Au substituting for Si, plus added H, near the interface of the HfO2/SiO2 stack on Si0.75Ge0.25(001) strained to Si, 3.0 Å into the Si0.75Ge0.25 from interface 1, its upper (001) face against SiO2 / HSE06 (remark: one site in one model; not checked against measurements) / binding energy of H relative to a free H atom (positive if bound), charge state +1 before and after binding 2.11 eV / binding energy of H relative to a free H atom (positive if bound), charge state 0 before and after binding 2.16 eV / binding energy of H relative to a free H atom (positive if bound), charge state -1 before and after binding 1.87 eV / binding energy of H relative to a free H atom (positive if bound), charge state -2 before and after binding 1.96 eV / hydrogen binding energy referenced to the free atom (Fermi energy at the Si0.75Ge0.25 valence-band maximum, positive if favourable) 2.16 eV / binding energy with respect to free atomic hydrogen for a mid-gap Fermi level in Si0.75Ge0.25 (positive means favourable) 1.94 eV
an O vacancy with added H near the interface of Al2SiO5 on GaN(0001), 1.1 Å into the amorphous Al2SiO5 from interface 2, the N face, (000-1), of GaN against Al2SiO5 / HSE06 (remark: one site in one model; not checked against measurements) / binding energy of H relative to a free H atom (positive if bound), charge state +1 before and after binding 3.66 eV / E_b vs. free H atom (E_F = E_c of GaN, > 0 if bound) 2.27 eV
Mg on Ga's site with added H near the interface of amorphous Al2O3 on β-Ga2O3(-201), 2.2 Å into the β-Ga2O3 from interface 1 / r²SCAN (remark: one site in one model; its depth differs with its charge; not checked against measurements) / binding energy (positive if bound) relative to a free H atom (Fermi level at the VBM of β-Ga2O3) 5.09 eV / binding energy (positive if bound) relative to a free H atom (Fermi level at mid-gap of β-Ga2O3) 3.58 eV / binding energy (positive if bound) relative to a free H atom (Fermi level at the CBM of β-Ga2O3) 2.07 eV
O vacancy with added H near the Al2O3/GaN(0001) interface, Al2O3/GaN interface #2 (N-polar, (000-1)), 1.1 Å on the amorphous Al2O3 side / HSE06 (remark: one site in one model; the defect moves or rebonds away from this site; a lower structure may be missing; the passivant doesn't stay bonded at the defect; includes a wider rearrangement of the stack; its depth differs with its charge; not checked against measurements) / binding energy of H relative to a free H atom (positive if bound), charge state +2 before and after binding -0.39 eV
an O vacancy with added H near the interface of Al2O3 on Al0.25Ga0.75N(0001), 0.8 Å into the amorphous Al2O3 from interface 1, the Ga face, (0001), of Al0.25Ga0.75N against Al2O3 / r²SCAN (remark: one site in one model; a nearby site is lower; a lower state of another sort isn't counted; a lower structure may be missing; the passivant doesn't stay bonded at the defect; not checked against measurements) / binding energy of H relative to a free H atom (positive if bound), charge state +2 before and after binding 1.72 eV / hydrogen binding energy referenced to the free atom (Fermi energy at the Al0.25Ga0.75N valence-band maximum, positive if favourable) 3.12 eV
Ge dangling bond backed by Si_2Ge, with added H, in the interface region of SiO2 on a strain-relaxed Si0.5Ge0.5(001) substrate, located in Si0.5Ge0.5, interface 2 at a distance of 0.6 Å / HSE06 (remark: one site in one model; a lower structure may be missing; this method missed its lab check) / binding energy of H relative to a free H atom (positive if bound), charge state 0 before and after binding 3.17 eV / hydrogen binding energy referenced to the free atom (Fermi energy at the Si0.5Ge0.5 valence-band maximum, positive if favourable) 3.17 eV / binding energy with respect to free atomic hydrogen for a mid-gap Fermi level in Si0.5Ge0.5 (positive means favourable) 3.17 eV / E_b vs. free H atom (E_F = E_c of Si0.5Ge0.5, > 0 if bound) 2.72 eV
N on O's site with added H near the interface of amorphous Al2O3 on amorphous InGa3Zn2O8, 0.2 Å into the amorphous InGa3Zn2O8 from interface 1 / r²SCAN (remark: one site in one model; a nearby site is lower; a lower state of another sort isn't counted; includes a wider rearrangement of the stack; an unsure charge correction; the passivant doesn't stay bonded at the defect; its depth differs with its charge; not checked against measurements) / energy released on binding a free H atom, with the Fermi level at the valence-band maximum of amorphous InGa3Zn2O8 4.80 eV
O on N's site with added H near the interface of Si3N4 on the polar faces of GaN, 3.9 Å from the Si3N4/Ga-face GaN(0001) interface (interface 1), on the GaN side / HSE06 (remark: one site in one model; not checked against measurements) / hydrogen binding energy referenced to the free atom (Fermi energy at the GaN valence-band maximum, positive if favourable) 2.84 eV / binding energy with respect to free atomic hydrogen for a mid-gap Fermi level in GaN (positive means favourable) 1.24 eV / E_b vs. free H atom (E_F = E_c of GaN, > 0 if bound) 1.80 eV
N dangling bond + H, backed by two Si, near the interface of Si3N4 on polar Al0.25Ga0.75N faces, 2.8 Å on the a-Si3N4 side of interface 1, Al0.25Ga0.75N(0001) metal face / HISS (remark: one site in one model; a lower structure may be missing; not checked against measurements) / binding energy of H relative to a free H atom (positive if bound), charge state 0 before and after binding 4.90 eV / binding energy with respect to free atomic hydrogen for a mid-gap Fermi level in Al0.25Ga0.75N (positive means favourable) 4.58 eV / E_b vs. free H atom (E_F = E_c of Al0.25Ga0.75N, > 0 if bound) 2.27 eV
V_O–H complex near the a-La2O3/a-SiO2 interface, 0.3 Å into the a-SiO2 from interface 1 / r²SCAN (remark: one site in one model; not checked against measurements) / binding energy of H relative to a free H atom (positive if bound), charge state +1 before and after binding 4.00 eV / binding energy of H relative to a free H atom (positive if bound), charge state 0 before and after binding 1.93 eV / binding energy E_b referenced to an isolated H atom, positive for a bound state, for the Fermi level at the middle of the amorphous La2O3 band gap 3.73 eV
a C vacancy with added H near the interface of nitrided SiO2 on the polar faces of 4H-SiC, 3.8 Å into the 4H-SiC from interface 1, the Si face, (0001), of 4H-SiC against nitrided SiO2 / HSE06 (remark: one site in one model; the passivant doesn't stay bonded at the defect; the defect moves or rebonds away from this site; not checked against measurements) / binding energy of H relative to a free H atom (positive if bound), charge state -1 before and after binding 2.54 eV / binding energy of H relative to a free H atom (positive if bound), charge state -2 before and after binding 1.71 eV / binding energy with respect to free atomic hydrogen for a Fermi level at the 4H-SiC conduction-band edge (positive means favourable) 1.90 eV
an In vacancy with added H near the interface of amorphous HfO2 on amorphous In2O3, 3.0 Å into the amorphous In2O3 from interface 1 / HSE06 (remark: one site in one model; includes a wider rearrangement of the stack; its depth differs with its charge; not checked against measurements) / binding energy of H relative to a free H atom (positive if bound), charge state +1 before and after binding 3.96 eV
W_Zn-H complex near the a-Al2O3/a-InGaZn4O7 interface, 2.7 Å into the a-InGaZn4O7 from interface 1 / HSE06 (remark: one site in one model; includes a wider rearrangement of the stack; an unsure charge correction; not checked against measurements) / energy released on binding a free H atom, with the Fermi level at the valence-band maximum of amorphous InGaZn4O7 5.06 eV / binding energy E_b referenced to an isolated H atom, positive for a bound state, for the Fermi level at the middle of the amorphous InGaZn4O7 band gap 3.83 eV / binding energy of H relative to a free H atom (positive if bound), Fermi level at the CBM of amorphous InGaZn4O7 2.59 eV
V_Si–H complex near the interface of Si3N4 on Si(001), in the silicon, 3.8 Å away from interface 1 / HISS (remark: one site in one model; the defect moves or rebonds away from this site; includes a wider rearrangement of the stack; its rebonding leaves an atom further out short of a bond; a broken-symmetry spin state; not checked against measurements) / binding energy of H relative to a free H atom (positive if bound), charge state -1 before and after binding 2.36 eV
H-decorated P_Si near the interface of SiO2 on Si(001), interface model 3, in the silicon, 3.4 Å away from interface 1 / HSE06 (remark: one site in one model; not checked against measurements) / binding energy of H relative to a free H atom (positive if bound), charge state +1 before and after binding 1.10 eV / binding energy of H relative to a free H atom (positive if bound), charge state 0 before and after binding 2.19 eV / binding energy referenced to a single H atom in vacuum (p-type limit with E_F at the Si VBM, positive for exothermic binding) 1.64 eV / hydrogen binding energy referenced to the free atom for a Fermi level in the middle of the silicon band gap (positive when bound) 1.68 eV / binding energy referenced to a single H atom in vacuum (n-type limit with E_F at the Si CBM, positive for exothermic binding) 2.19 eV
an O vacancy with added H near the interface of SiO2 on the polar faces of GaN, 2.5 Å into the amorphous SiO2 from interface 1, the Ga face, (0001), of GaN against SiO2 / HISS (remark: one site in one model; the defect moves or rebonds away from this site; the passivant doesn't stay bonded at the defect; not checked against measurements) / binding energy of H relative to a free H atom (positive if bound), charge state +2 before and after binding 1.95 eV / hydrogen binding energy referenced to the free atom (Fermi energy at the GaN valence-band maximum, positive if favourable) 4.94 eV / binding energy with respect to free atomic hydrogen for a mid-gap Fermi level in GaN (positive means favourable) 3.16 eV
V_O–H complex near the a-SiO2/a-InGaZnO4 interface, 6.4 Å into the a-InGaZnO4 from interface 1 / HSE06 (remark: one site in one model; the defect moves or rebonds away from this site; a lower structure may be missing; the passivant doesn't stay bonded at the defect; includes a wider rearrangement of the stack; an unsure charge correction; its depth differs with its charge; not checked against measurements) / energy released on binding a free H atom, with the Fermi level at the valence-band maximum of amorphous InGaZnO4 5.27 eV / binding energy E_b referenced to an isolated H atom, positive for a bound state, for the Fermi level at the middle of the amorphous InGaZnO4 band gap 3.96 eV / binding energy of H relative to a free H atom (positive if bound), Fermi level at the CBM of amorphous InGaZnO4 2.65 eV
C on N's site with added H near the interface of pseudomorphic Al0.25Ga0.75N on GaN(0001), 4.2 Å from the Al0.25Ga0.75N/Ga-face GaN(0001) interface (interface 1), on the GaN side / HSE06 (remark: one site in one model; the passivant doesn't stay bonded at the defect; not checked against measurements) / binding energy of H relative to a free H atom (positive if bound), charge state +1 before and after binding 2.83 eV